| Crystal | System | Theory | Remark | Result |
|---|---|---|---|---|
| amorphous SiO$_{2}$ with 4.1 nm⁻² Si-CH$_{3}$ | one impact of a neutral 25 eV Kr atom, incident along the normal, aimed at a point 0.1 Å from the highest Si atom, on a line that passes 1.28 Å from H 1.7 Å above the top and 1.40 Å from C 0.8 Å above the top, slab at 0 K, depths below the host's highest atom, negative above it | r2SCAN molecular dynamics | one trajectory, not a mean; a learned potential made the glass | depth of the projectile (at 50.8 fs) -1.14 Å; depth of the projectile (at 82.3 fs) -0.77 Å; depth of the projectile (at 163.6 fs) -1.57 Å; depth of the projectile (at 199.9 fs) -2.13 Å; depth of the projectile (at 234.9 fs) -2.69 Å; depth of the projectile (at 302.2 fs) -3.80 Å |
| rearranged form of amorphous Si3N4 with NH2 and NH | one impact of a neutral 25 eV Ne atom, incident along the normal, aimed at a point 0.1 Å from the highest Si atom, on a line that passes 0.60 Å from H 0.7 Å above the top and 0.66 Å from N at the top, slab at 0 K, depths below the host's highest atom, negative above it | r2SCAN molecular dynamics | one trajectory, not a mean; a learned potential made the glass | depth of the projectile (at 0.8 fs) -3.45 Å; depth of the projectile (at 5 fs) -2.80 Å; depth of the projectile (at 9.3 fs) -2.15 Å; depth of the projectile (at 13.6 fs) -1.51 Å; depth of the projectile (at 17.8 fs) -1.02 Å; depth of the projectile (at 19.7 fs) -0.86 Å |